Calculated properties

clean Si(001)-2×1 with rebonded SB steps, reaction Si2H6(g) → Si2H5* + H* (dissociative adsorption) at two neighbouring rebonded atoms at a step's foot (bare Si and bare Si), 4.73 nm² cell by HSE06-D3(BJ)//r2SCAN+rVV10 (remark: r2SCAN+rVV10 missed its lab check on barriers; other bonds change too; the steps were kept buckled, though a level form with spins is lower in some methods) -> forward reaction barrier from the adsorbed state 0.23 eV, overall barrier height, largest energy difference between any state and a later, higher one 0.23 eV
β-phase Si3N4(0001) with mixed surface termination, 6.0 NH2 plus 6.0 NH per nm², etch step (*N)2(*NH)SiF + HF(g) → (*N)(*NH)SiF2 + *NH (HF breaking the Si-N back bond (to *N), with a neighbouring group of the surface as the proton's relay), 1.50 nm² slab cell by RPBE//r2SCAN+rVV10 (remark: r2SCAN+rVV10 missed its lab check on barriers) -> intrinsic barrier from the adsorbed state 2.25 eV, ETS − E_separated reactants 1.85 eV, Ea,rev 0.96 eV
hydroxylated α-Al2O3(0001), with 15.3 bridging OH per nm², reaction O-H* + O-SiH2(NHtBu)* → (O)2SiH2* + tBuNH2 (later ligand exchange; following O-H* + SiH2(NHtBu)2 → O-SiH2(NHtBu)* + tBuNH2; the grafted Si is bonded to one O of the surface), 1.37 nm² cell by ωB97M-V//r2SCAN+rVV10 (remark: r2SCAN+rVV10 missed its lab check on barriers; a higher saddle may lie on the way) -> energy barrier 0.99 eV
amorphous SiO2 with 4.1 F per nm², ligand transfer F* + Si(CH3)4 → CH3* + SiF(CH3)3, which hands CH3 to a top Si atom (originally bonded to 3 O and 1 F), 1.45 nm² cell by r2SCAN+rVV10 (remark: this method missed its lab check on barriers; one patch of a glass that a learned potential made) -> intrinsic barrier from the adsorbed state 2.60 eV, ETS − E_separated reactants 2.12 eV, reverse reaction barrier with the products still adsorbed 2.65 eV, highest overall barrier between any state and a later state, with the desorption step counted 2.60 eV
hydroxylated bixbyite In2O3(111), with 3.4 bridging OH per nm², reaction O-H* + InMe3 → O-InMe2* + CH4 (first ligand exchange), 1.78 nm² cell by r2SCAN+rVV10 (remark: this method missed its lab check on barriers) -> forward reaction barrier from the adsorbed state 0.78 eV, ETS − E(separated reactants) -0.79 eV, reverse activation barrier with an intermediate as starting state 1.34 eV, energetic span δE, max(Ej − Ei) with state j after state i, desorption included 0.79 eV
clean (110) facet of Mo, reaction MoCl5 → MoCl5* (between the inhibitors) at a full inhibitor layer of 1-octanethiol (bound by OctSH → C8H17S* + ½ H2; 5.9 per nm²), less one molecule per cell,, in-plane cell area 1.54 nm² by optB88-vdW//r2SCAN+rVV10 (remark: not checked against measurements; the adsorbed precursor is ionized, so this holds only at about one per cell; the inhibitors move aside, over an unknown barrier; the reference layer relaxed to a lower form; the top may be a constrained point on the way into the layer) -> transition-state energy relative to the adsorbed state 1.12 eV
SiBCN (amorphous, 8 at% H, model formula Si28B24N54C8H10), reaction B-N + HF → B-F + H-N of one molecule with one B-N bond, at a representative 1.46 Å B–N bond, with the attacked B coordinated by 3 N, and the leaving N by 1 B and 2 Si at 81° and 83° to that bond by r2SCAN+rVV10 (remark: barely checked against measurements; the glass is a bond-switching model; this glass's gap and easiest reactions may be those of defects; probably about 0.2 eV too low, to judge by coupled cluster on molecules; the highest of 2 saddles; next to no barrier is left with zero-point energy; a higher saddle may lie on the way) -> ETS − E(lowest state of the molecule beside the bond) 0.03 eV
dimerized Ge(100)-(2×1) with one terminal Ge-H bond per dimer atom, etch step (*Ge)2(*GeH)GeH + HF(g) + NH3(g) → (*Ge)2(*GeH)GeF + H2(g) + NH3(g) (HF replacing H, with NH3 as the proton's relay), A_cell = 1.28 nm² by HSE06-D3(BJ)//r2SCAN+rVV10 with a CCSD(T) cluster correction (remark: r2SCAN+rVV10 missed its lab check on barriers) -> ΔE‡ relative to the adsorbed reactants 1.58 eV, energy of the transition state with respect to the infinitely separated reactants 0.78 eV, E(TS) − E(adsorbed products) 1.46 eV
W(110) with 3.5×10¹⁴ Br/cm² on its terrace, etch step *WBr2 + *Br → WBr3(g) (the W is an adatom, and takes Br from the terrace), 1.13 nm² slab cell by rev-vdW-DF2//r2SCAN+rVV10 (remark: not checked against measurements) -> reaction barrier 1.08 eV, reverse reaction barrier with the products still adsorbed 0.24 eV
otherwise H-covered GaN(0001), reaction InCH3(g) + NH2* → NH(InH(CH3))* (insertion in a surface bond) at a surface Ga atom, H on three top atoms in four, a neighbouring Ga bears H, 1.05 nm² cell by HSE06-D3(BJ)//r2SCAN+rVV10 (remark: not checked against measurements; the surface rearranged as it relaxed) -> forward reaction barrier from the adsorbed state 3.13 eV, ETS − E(separated reactants) 0.32 eV, reverse reaction barrier 1.84 eV
otherwise adsorbate-free Si0.75Ge0.25(001) 2×1 surface, epitaxially strained to Si (−1.0%), reaction Cl* + H* → HCl(g) (recombinative desorption) at neighbouring atoms of two dimers in one row (Si-Cl and Ge-H), in-plane supercell area 2.36 nm² by r2SCAN+rVV10 (remark: this method missed its lab check on barriers; no saddle was found; one random arrangement of the alloy) -> energy barrier 2.19 eV
Cl-covered Si(001)-(2×1) whose reaction site has one Ge atom directly underneath, reaction H(g) + Cl* → HCl(g) (abstraction by a radical) at a surface Si atom, in-plane supercell area 2.36 nm² by r2SCAN+rVV10 (remark: this method missed its lab check on barriers) -> forward reaction barrier from the adsorbed state 0.24 eV, ETS − E(separated reactants) 0.19 eV, reverse activation barrier measured from the adsorbed final state 0.73 eV, energetic span δE, max(Ej − Ei) with state j after state i, desorption included 0.24 eV